DFT results

Calculations on 1T-TiTe2 [No. 164] with r²SCAN+rVV10 yield an elastic shear modulus of 20 GPa and an elastic modulus of 50 GPa. Calculations on Ti6Sb2O [No. 164] with r²SCAN yield a ρ of 6.34 g/cm^3, an energy relative to competing phases of 36 meV atom⁻¹ and a DOS at E_F of 0.84 per eV per atom. With r²SCAN, we obtain for Y9Sn4Se10 [No. 65] a formation energy from the elements of -1.76 eV/atom. With r²SCAN+U, we obtain for Cu2Ta4O11 [No. 15] a formation energy from the elements of -2.71 eV/atom. With r²SCAN+rVV10, we obtain for SrCuPF [No. 123] a ρ of 5.04 g/cm^3, an energy relative to competing phases of 1 meV atom⁻¹, an atomization energy per atom of 4.66 eV/atom and a DOS at E_F of 0.26 per eV per atom. With r²SCAN+rVV10, we obtain for the (301) facet of BiIn2Te4 [No. 87] a surface energy per unit area of 0.30 J m⁻². Calculations on In9O8 [No. 225] with r²SCAN, for the best-conducting or the mean polarisation (remark: above a zero of ε1 at 1.39 eV that is too damped to count) yield a first plasmon energy E_p (best-conducting or mean polarisation) of 5.62 eV. Calculations on the (130) facet of Mn2Al3Ge [No. 5] with r²SCAN yield a surface energy per unit area of 1.06 J m⁻².